First-principles data

formula & symmetry & case & method & remark & result \\
\hline
CsCl-type LaMg & - & - & PBE & - & density of states within about 0.2 eV of the Fermi energy 1.065 states/eV per atom; ⟨v_F⟩ 3.427 10⁵ m/s; G_H 21.26 GPa; VRH Young's modulus 52.92 GPa; C11 47.00 GPa; C12 28.32 GPa \\
AlTi & P-6m2, No. 187 & +1.6% biaxial strain in the (11-20) plane, other dimensions held & LDA & - & density of states within about 0.2 eV of the Fermi energy 1.304 states/eV per atom; ⟨v_F⟩ 2.844 10⁵ m/s \\
PtY2Li & Fm-3m, No. 225 & - & LDA & - & density of states within about 0.2 eV of the Fermi energy 0.800 states/eV per atom; ⟨v_F⟩ 3.077 10⁵ m/s \\
Al4CuNiIr2 & Cmmm, No. 65 & +2.4% uniaxial strain along [010] & PBEsol & - & density of states within about 0.2 eV of the Fermi energy 0.328 states/eV per atom; E_strain 2.761 meV atom⁻¹; uniaxial tensile stress (negative in compression) 2.537 GPa \\
VWTiC2 & R3m, No. 160 & +3.6% biaxial strain in the (0001) plane & LAK & - & density of states within about 0.2 eV of the Fermi energy 0.362 states/eV per atom \\
Ti4H5 & P-42m, No. 111 & - & PBE & - & density of states within about 0.2 eV of the Fermi energy 0.577 states/eV per atom \\
MoVC & P3m1, No. 156 & - & PBE & - & density of states within about 0.2 eV of the Fermi energy 0.492 states/eV per atom; ⟨v_F⟩ 4.552 10⁵ m/s \\
rock salt HfN & - & +3% biaxial strain in the (001) plane, other dimensions held & PBE & - & density of states within about 0.2 eV of the Fermi energy 0.331 states/eV per atom; ⟨v_F⟩ 10.03 10⁵ m/s; E_strain 40.15 meV atom⁻¹; avg. in-plane stress (+ = tension) 16.98 GPa \\
RuFe & P4/mmm, No. 123 & -1% uniaxial strain along [100] & PBE & doubtful & density of states within about 0.2 eV of the Fermi energy 1.427 states/eV per atom; ⟨v_F⟩ 4.256 10⁵ m/s; E_strain 2.051 meV atom⁻¹; uniaxial tensile stress (negative in compression) -5.249 GPa \\
AlCuTi2 & Pmmm, No. 47 & on the lattice of Mn2CuAl & PBE & - & density of states within about 0.2 eV of the Fermi energy 0.960 states/eV per atom; ⟨v_F⟩ 2.902 10⁵ m/s \\
Ni3IrSi2 & P-3m1, No. 164 & on the lattice of CoNi3Si2 & WC & - & density of states within about 0.2 eV of the Fermi energy 0.371 states/eV per atom \\
BiPb & R-3m, No. 166 & - & WC & - & density of states within about 0.2 eV of the Fermi energy 0.559 states/eV per atom; ⟨v_F⟩ 11.43 10⁵ m/s \\